ZrS2I2 in C2/m, monoclinic was studied in r2SCAN+D3(BJ)-ATM, where its volume equals 32 Å³/atom. CoNi2Al2 intermetallic in I4/mmm, tetragonal was studied in r2SCAN+rVV10, where its volume equals 11 Å³/atom.